A sheet of BiSbOS2 was studied in SevenNet-l3i5 (machine-learned potential), where its formation energy equals -0.59 eV atom⁻¹.

Si5C3Ge2 (space group Cm, No. 8) was studied in r2SCAN, where its formation energy equals 0.16 eV atom⁻¹.

Within LDA, KMg2Zn2AsO3 (space group Amm2, No. 38) (remark: doubtful: it includes the strain energy of another functional's geometry) is found to have a formation energy of -1.50 eV atom⁻¹.

LiPd4AgAl2 (space group R-3m, No. 166) was studied in PBEsol, where its formation energy equals -0.66 eV atom⁻¹.

Within PBEsol, In2Ga4ScAlO12 (space group P1, No. 1) is found to have a formation energy of -2.22 eV atom⁻¹.

Within PBEsol, YZnAsO (space group P4/nmm, No. 129) (remark: doubtful: it includes the strain energy of another functional's geometry) is found to have a formation energy of -1.86 eV atom⁻¹.

Within PET-OMAD-S (machine-learned potential), YScN2 (space group P4/mmm, No. 123) is found to have a formation energy of -1.91 eV atom⁻¹.

Within PET-OMAD-S (machine-learned potential), AgCuIn4 (space group I422, No. 97) is found to have a formation energy of -0.02 eV atom⁻¹.

Zr3TiRe8 (space group P3m1) was studied in r2SCAN, where its formation energy equals -0.37 eV atom⁻¹.

Within LDA, CuSn4 (space group Ccce, No. 68) (remark: doubtful: it includes the strain energy of another functional's geometry) is found to have a formation energy of -0.02 eV atom⁻¹.

delta-TaNi3 was studied in SevenNet-l3i5 (machine-learned potential), where its formation energy equals -0.38 eV atom⁻¹.

Within SevenNet-0 (machine-learned potential), CdZn4O5 (space group Cm, No. 8) is found to have a formation energy of -1.37 eV atom⁻¹.

Cs4Pb2SnGeI12 (space group Pm, No. 6) was studied in PBE, where its formation energy equals -1.15 eV atom⁻¹.

CoSe (space group P63/mmc) was studied in r2SCAN (remark: doubtful: it includes the strain energy of another functional's geometry), where its formation energy equals -0.08 eV atom⁻¹. In experiments on CoSe (P63/mmc), the formation enthalpy is -14.6 kcal/mol, or -0.317 eV/atom (298 K).

Within PET-OMat-S (machine-learned potential), WMoSe4 (space group Pmma, No. 51) (remark: doubtful: it includes the strain energy of another functional's geometry) is found to have a formation energy of -0.60 eV atom⁻¹.

Within r²SCAN+rVV10, a sheet of W4S3O5 (space group Cm, No. 8) (1L) is found to have a formation energy of -1.58 eV atom⁻¹.

Within LDA, Pb2ZrTiO6 (space group P4/mmm, No. 123) (remark: doubtful: it includes the strain energy of another functional's geometry) is found to have a formation energy of -2.66 eV atom⁻¹.

Al2NP (space group P3m1, No. 156) was studied in PET-OMAD-S (machine-learned potential), where its formation energy equals -0.70 eV atom⁻¹.

Within SevenNet-l3i5 (machine-learned potential), In2Ga2AsSc3N8 (space group Pm, No. 6) (remark: doubtful: it relaxed to a cell whose proportions differ from the given one's by over 8%) is found to have a formation energy of -0.61 eV atom⁻¹.

Within r2SCAN, Hf5ZrGa2N2 (space group Cm, No. 8) (remark: doubtful: it includes the strain energy of another functional's geometry) is found to have a formation energy of -1.18 eV atom⁻¹.

Within PBE, In4GaSb5 (space group R3m) is found to have a formation energy of -0.12 eV atom⁻¹.

Sr4Hf2ZrSnO12 (space group P2/m) was studied in PBEsol, where its formation energy equals -3.20 eV atom⁻¹.

Al2S3 (space group R-3c, No. 167) was studied in PBEsol, where its formation energy equals -1.11 eV atom⁻¹. In the lab, Al2S3 (P61) shows a formation enthalpy of -172.9 kcal/mol (298 K, combustion microbomb calorimetry).

Nb3W5Se8S8 (space group P1) was studied in PBE+D3(BJ), where its formation energy equals -0.85 eV atom⁻¹.

A sheet of Pt3Se2S4 was studied in PW91 (remark: doubtful: it includes the strain energy of another functional's geometry), where its formation energy equals -0.38 eV atom⁻¹.

Within PBEsol, HfZr3O8 (space group P1, No. 1) is found to have a formation energy of -3.60 eV atom⁻¹.

A sheet of 4H-SnS2 (1L) was studied in PBE+D3(BJ), where its formation energy equals -0.48 eV atom⁻¹.

Within optB88-vdW, Cd2PCl (space group P3m1, No. 156) (remark: doubtful: it includes the strain energy of another functional's geometry) is found to have a formation energy of -0.43 eV atom⁻¹.

Within PBEsol, TaNbC2 (space group P4/mmm, No. 123) is found to have a formation energy of -0.66 eV atom⁻¹.

Within PET-MAD-S 1.6+D3(BJ) (machine-learned potential), In2CS (space group P3m1, No. 156) is found to have a formation energy of 0.07 eV atom⁻¹.

Within PBEsol, Ti4C3N (space group R-3m) is found to have a formation energy of -1.21 eV atom⁻¹.

Within r2SCAN, Cd2AsCl (space group R3m) (remark: doubtful: it includes the strain energy of another functional's geometry) is found to have a formation energy of -0.50 eV atom⁻¹.